Task: estimate the PBEsol ΔSCF on r²SCAN geometries result for C_O–In_Hf in baddeleyite-type hafnia (charge +3, on the O site with 3 Hf at 2.04 to 2.14 Å, atom: O with 1 C at 1.40 Å and 2 Hf at 2.13 to 2.18 Å, 1.4 Å from the defect) (remark: such values missed their lab check).
Answer: O 1s core-level shift relative to the same site in the perfect crystal 2.38 eV and O 1s BE shift referenced to the mean over O sites in the pristine host 2.15 eV

Q: What does HSE06 ΔSCF give for an O atom (bonded to 4 Zr at 2.04 to 2.30 Å; 2.4 Å from the defect's centre; 6.0 Å into the amorphous ZrO2 from the other interface) at an O vacancy (charge +1; spin moment 1 μB; 5.7 Å into the amorphous ZrO2 from the interface) in a stack of amorphous ZrO2 on amorphous Al2O3 (remark: atoms' shifts narrowly missed their lab check; one small model of the interface; the mean of any spin-split line)?
A: The EB − ⟨EB⟩ for O 1s (average taken inside the amorphous ZrO₂ without the defect) is 0.92 eV.

Q: What does r²SCAN ΔSCF give for Ca on Zr's site next to a vacancy of O in monoclinic ZrO2 (space group P21/c) (charge 0, on the O site with 3 Zr at 2.05 to 2.16 Å, atom: O with 2 Zr at 1.98 to 2.08 Å and 1 Ca at 2.20 Å, 2.2 Å from the defect) (remark: such values missed their lab check)?
A: The O 1s core-level shift relative to the same site in the perfect crystal is -0.55 eV, the O 1s BE shift referenced to the mean over O sites in the pristine host is -0.78 eV, the initial-state O 1s binding-energy shift with respect to the corresponding site in the pristine crystal is -0.59 eV and the core-hole screening component of the oxygen 1s XPS chemical shift vs. the same crystallographic site in the defect-free crystal is 0.04 eV.

Q: What does r²SCAN ΔSCF on r²SCAN+rVV10 geometries give for an O atom (in Cl3OW; bonded to W, and to Co of the surface) of reacted WOCl4 (split into Cl3OW (on Co) and Cl (on Co)) on pristine Co(0001) (coverage 1.19 per nm²) (remark: not checked against measurements; other products may be lower)?
A: The O 1s binding energy shift relative to O bonded to W in gas-phase WOCl₄ (work function of the adsorbate-free surface added) is -3.66 eV, the O 1s BE shift, initial-state part (adsorbate-free surface WF added, reference: O bonded to W in gas-phase WOCl₄) is -0.96 eV and the electronic relaxation part of the work-function-corrected oxygen 1s XPS shift vs. O attached to W in WOCl₄ vapour (Φ of the adsorbate-free surface added) is -2.70 eV.

Task: estimate the r²SCAN ΔSCF on HSE06 geometries result for an O atom (bonded to 1 H at 0.96 Å, 1 Si at 1.71 Å and 1 Al at 1.83 Å; bonded to the added H; 0.4 Å into the amorphous Al2O3 from the interface) at an O vacancy with added 2 H (charge +2; 0.4 Å into the amorphous Al2O3 from the interface) in a stack of amorphous SiO₂ capped with amorphous Al₂O₃ (remark: atoms' shifts narrowly missed their lab check; one small model of the interface; includes a wider rearrangement of the stack).
Answer: O 1s core-level shift relative to the same atom in the defect-free structure 2.83 eV

Task: estimate the HSE06 ΔSCF on r²SCAN geometries result for an O atom (neighbours In at 2.07 Å (which has 5 O), In at 2.15 Å (6 O), In at 2.18 Å (6 O); 2.62 Å from the defect) at an O vacancy holding one H (charge -1; as H on metal; the missing O was bonded to 4 In; nearest metals In at 1.7 Å, In at 2.4 Å, In at 2.4 Å, In at 2.8 Å and Zn at 3.4 Å) in amorphous In-Zn-O with In:Zn = 5:1 (remark: not checked against measurements; a learned potential made the glass; metals trap two of the electrons, and in HSE06 such forms are almost never as stable as charge +1; without the cell's charged background, about 0.2 eV higher per unit of positive charge).
Answer: O 1s XPS binding energy shift vs. the mean over O atoms in the defect-free film -0.54 eV

Q: What does LAK ΔSCF on r²SCAN geometries give for an O atom (neighbours In at 2.05 Å (which has 5 O), In at 2.13 Å (6 O), In at 2.17 Å (6 O)) in amorphous In-Ga oxide (In:Ga = 2:1) (defect-free, quenched sample 6) (remark: not checked against measurements; a learned potential made the glass)?
A: The O 1s XPS binding energy shift vs. the mean over O atoms in the defect-free film is -0.21 eV.

Task: estimate the LAK ΔSCF on r²SCAN geometries result for an O atom (neighbours Ga at 1.89 Å (which has 5 O), Ga at 1.95 Å (6 O), Ga at 2.02 Å (5 O)) in amorphous In-Ga oxide (In:Ga = 1:5) (defect-free, quenched sample 8) (remark: not checked against measurements; a learned potential made the glass).
Answer: O 1s XPS binding energy shift vs. the mean over O atoms in the defect-free film -0.30 eV

Q: What does PBEsol ΔSCF on HSE06 geometries give for an O atom (bonded to 2 Si at 1.60 to 1.62 Å with an angle of 123°; 5.4 Å from the defect's centre; 3.3 Å into the amorphous SiO2 from the other interface) at interstitial H (charge -1; 3.5 Å into the amorphous SiO2 from the interface) in a stack of (112̄0) 4H-SiC with a nitrided SiO₂ dielectric (remark: atoms' shifts narrowly missed their lab check; one small model of the interface)?
A: The O 1s core-level shift relative to the same atom in the defect-free structure is -0.49 eV, the initial-state term of ΔEB(O 1s) relative to the same atom in the defect-free model is -0.49 eV and the final-state component of the O 1s CLS vs. the same atom in the defect-free cell is 0.00 eV.

Q: What does HSE06 ΔSCF on r²SCAN geometries give for the O atom (of those within 4 Å) whose 1s level changes most at an O vacancy (charge 0) in amorphous In-Ga oxide (In:Ga = 3:1) (remark: not checked against measurements; a learned potential made the glass; some sites may ionize in a larger cell; some sites aren't minima in HSE06; some sites include a lasting rearrangement of the glass)?
A: The O 1s ⟨ΔEb⟩ over 28 sites (zero at the mean O binding energy of the film without defects) is -0.02 eV, the lowest O 1s core-level shift among 28 sites, relative to the mean O 1s binding energy of the defect-free film is -1.61 eV, the ΔBE(O 1s) relative to the O mean in the defect-free film (max of 28 sites) is 0.61 eV, the 1σ spread of the O 1s core-level binding-energy shift over 28 sites is 0.41 eV, the chemical shift of the O 1s binding energy with respect to its average in the defect-free film, averaged over the 10 O atoms bound to 2 In and 1 Ga is -0.05 eV and the chemical shift of the O 1s binding energy with respect to its average in the defect-free film, averaged over the 3 O atoms bound to 2 In and 2 Ga is 0.14 eV.

Task: estimate the HSE06 ΔSCF result for an O atom (bonded to 2 Si at 1.64 Å with an angle of 136°; 4.6 Å from the defect's centre; 4.1 Å into the amorphous SiO2 from the other interface) at an O vacancy (charge 0; 6.2 Å into the amorphous SiO2 from the interface) in a stack of (001)-oriented monoclinic HfO₂ on amorphous SiO₂ (remark: atoms' shifts narrowly missed their lab check; one small model of the interface; includes this model's interface dipole).
Answer: O 1s core-level shift relative to the mean binding energy inside the defect-free monoclinic HfO₂ 1.76 eV

Task: estimate the HSE06 ΔSCF on r²SCAN geometries result for Na_Sn–V_O in alpha-stannous oxide (space group P4/nmm, tetragonal) (charge +1, atom: O with 3 Sn at 2.13 to 2.18 Å and 1 Na at 2.27 Å, 2.3 Å from the defect) (remark: such values missed their lab check).
Answer: O 1s core-electron binding energy shift (ΔCEBE) relative to the pristine lattice -0.06 eV

Task: estimate the LAK ΔSCF on r²SCAN geometries result for an O atom (of a hydroxyl; neighbours Ga at 1.91 Å (which has 5 O), Zn at 1.91 Å (4 O); H at 0.977 Å; 0.98 Å from the defect) at interstitial H (charge -1; as a hydroxyl; nearest metals Ga at 2.3 Å, Zn at 2.4 Å, Ga at 2.6 Å, Ga at 3.1 Å and Zn at 3.2 Å) in amorphous Ga-Zn-O with Ga:Zn = 5:1 (remark: a learned potential made the glass; metals trap two of the electrons; without the cell's charged background, about 0.2 eV higher per unit of positive charge).
Answer: O 1s XPS binding energy shift vs. the mean over O atoms in the defect-free film 0.96 eV

Task: estimate the PBEsol ΔSCF on r²SCAN+rVV10 geometries result for an O atom (bonded to H and C, and to Ti of the surface) of intact adsorbed BuOH on surface-hydroxylated anatase TiO₂(001) (4.7 OH_t/nm²) (coverage 0.78 per nm²) (remark: not checked against measurements; the real surface's full reconstruction is left out).
Answer: core-level O 1s binding-energy shift (relative to O bonded to H and C in gaseous BuOH) 0.33 eV

Q: What does HSE06 ΔSCF on r²SCAN geometries give for an O atom (neighbours Ga at 1.93 Å (which has 4 O), Zn at 1.94 Å (4 O), Ga at 2.00 Å (3 O), Zn at 2.07 Å (4 O); 1.7 Å from the defect) at an O vacancy (charge 0; the missing O was bonded to 2 Ga and 1 Zn; nearest metals Ga at 1.4 Å, Zn at 1.8 Å, Ga at 2.0 Å, Zn at 3.1 Å and Zn at 3.2 Å) in amorphous Ga-Zn-O with Ga:Zn = 1:1 (remark: not checked against measurements; a learned potential made the glass)?
A: The O 1s XPS binding energy shift vs. the mean over O atoms in the defect-free film is 0.25 eV.

Task: estimate the PBEsol ΔSCF on r²SCAN+rVV10 geometries result for an O atom (bonded to Mo, and to La of the surface; one of 2 alike) of intact adsorbed MoO2Cl2 on La₂O₃(0001) (hexagonal phase, clean surface) (coverage 0.83 per nm²) (remark: its lab check passed, but had no case like this; the substrate's O line converged slowly; a little less sure, as it converged slowly).
Answer: O 1s binding energy shift relative to the substrate peak 2.07 eV

Q: What does r²SCAN ΔSCF on HSE06 geometries give for an O atom (bonded to 3 Hf at 2.04 to 2.11 Å; 2.5 Å from the defect's centre; 3.8 Å into the amorphous HfO2 from the interface) at an O vacancy (charge +1; spin moment 1 μB; 3.2 Å into the amorphous HfO2 from the interface) in a stack of HfO₂/Si(001) stack (remark: atoms' shifts narrowly missed their lab check; one small model of the interface; the mean of any spin-split line)?
A: The EB − ⟨EB⟩ for O 1s (average taken inside the amorphous HfO₂ without the defect) is 0.75 eV.

Task: estimate the r²SCAN ΔSCF result for an O atom (neighbours Ga at 1.87 Å (which has 4 O), Zn at 1.97 Å (4 O), Zn at 2.08 Å (4 O), Ga at 2.10 Å (5 O); 2.49 Å from the defect) at interstitial H (charge -1; as H on metal; nearest metals Ga at 1.7 Å, Zn at 1.8 Å, Ga at 2.8 Å, Ga at 3.0 Å and Ga at 3.1 Å) in amorphous InGaZnO_x (In/Ga/Zn molar ratio 1/4/1) (remark: not checked against measurements; a learned potential made the glass; usually not the lowest form at this charge; without the cell's charged background, about 0.2 eV higher per unit of positive charge).
Answer: O 1s XPS binding energy shift vs. the mean over O atoms in the defect-free film -0.19 eV

Q: What does HSE06 ΔSCF on r²SCAN geometries give for an O atom (neighbours Ga at 1.83 Å (which has 4 O), Ga at 1.88 Å (4 O), Zn at 2.03 Å (4 O)) in amorphous InGaZnO_x (In/Ga/Zn molar ratio 1/3/2) (defect-free, quenched sample 6) (remark: not checked against measurements; a learned potential made the glass)?
A: The O 1s XPS binding energy shift vs. the mean over O atoms in the defect-free film is 0.14 eV.

Q: What does LAK ΔSCF on r²SCAN geometries give for an O atom (neighbours Zn at 1.92 Å (which has 4 O), Ga at 2.07 Å (5 O), Zn at 2.24 Å (5 O), In at 2.30 Å (5 O), In at 2.34 Å (5 O); 2.88 Å from the defect) at an O vacancy (charge +2; the missing O was bonded to 3 In and 1 Zn; nearest metals In at 2.3 Å, In at 2.3 Å, In at 2.4 Å, Zn at 2.8 Å and Zn at 3.3 Å) in amorphous InGaZnO_x (In/Ga/Zn molar ratio 2/1/3) (remark: not checked against measurements; a learned potential made the glass; without the cell's charged background, about 0.2 eV higher per unit of positive charge)?
A: The O 1s XPS binding energy shift vs. the mean over O atoms in the defect-free film is 0.19 eV.

Task: estimate the PBEsol ΔSCF on HSE06 geometries result for an O atom (bonded to 1 Al at 1.77 Å, 1 Ga at 1.88 Å and 1 Zn at 1.99 Å; bonded to the added Al; 1.5 Å into the amorphous InGa3Zn2O8 from the interface) at Al on Ga's site (charge 0; 2.1 Å into the amorphous InGa3Zn2O8 from the interface) in a stack of amorphous Al2O3 on amorphous InGa3Zn2O8 (remark: atoms' shifts narrowly missed their lab check; one small model of the interface).
Answer: O 1s core-level shift relative to the same atom in the defect-free structure 0.01 eV, initial-state term of ΔEB(O 1s) relative to the same atom in the defect-free model -0.20 eV and final-state component of the O 1s CLS vs. the same atom in the defect-free cell 0.21 eV

Q: What does LAK ΔSCF on r²SCAN geometries give for an O atom (of a hydroxyl; neighbours In at 2.29 Å (which has 6 O), In at 2.38 Å (5 O), In at 2.41 Å (6 O); H at 0.983 Å; 0.98 Å from the defect) at interstitial H (charge -1; as a hydroxyl; nearest metals Ga at 2.3 Å, In at 2.8 Å, In at 2.8 Å, In at 2.9 Å and Ga at 2.9 Å) in amorphous InGaZnO_x (In/Ga/Zn molar ratio 2/3/1) (remark: a learned potential made the glass; metals trap two of the electrons, and in HSE06 such forms are almost never as stable as charge +1; includes a lasting rearrangement of the glass; without the cell's charged background, about 0.2 eV higher per unit of positive charge)?
A: The O 1s XPS binding energy shift vs. the mean over O atoms in the defect-free film is 0.88 eV.

Task: estimate the LAK ΔSCF on r²SCAN geometries result for an O atom (of a hydroxyl; neighbours Zn at 1.93 Å (which has 4 O), Zn at 1.97 Å (3 O); H at 0.971 Å; 0.97 Å from the defect) at interstitial H (charge -1; as a hydroxyl; nearest metals Zn at 2.4 Å, Zn at 2.5 Å, Zn at 2.6 Å, Zn at 2.6 Å and Ga at 3.2 Å) in amorphous Ga-Zn-O with Ga:Zn = 1:2 (remark: a learned potential made the glass; metals trap two of the electrons, and in HSE06 such forms are almost never as stable as charge +1; includes a lasting rearrangement of the glass; without the cell's charged background, about 0.2 eV higher per unit of positive charge).
Answer: O 1s XPS binding energy shift vs. the mean over O atoms in the defect-free film 1.00 eV

Task: estimate the r²SCAN ΔSCF on r²SCAN+rVV10 geometries result for an O atom (bonded to C; O-C 1.14 Å; one of 5 alike) of intact adsorbed dicobalt hexacarbonyl tert-butylacetylene on bare Ge(100), with buckled dimers (p(2×2)) (coverage 0.78 per nm²) (remark: not checked against measurements; partly dissociated, with a bond stretched by over 18%; less sure, as electrons probably drifted into a level that the hole pulls down).
Answer: core-level O 1s binding-energy shift (relative to O bonded to C in gaseous CCTBA) -1.26 eV and final-state (screening) part of the O 1s shift (relative to O bonded to C in gaseous CCTBA) -1.43 eV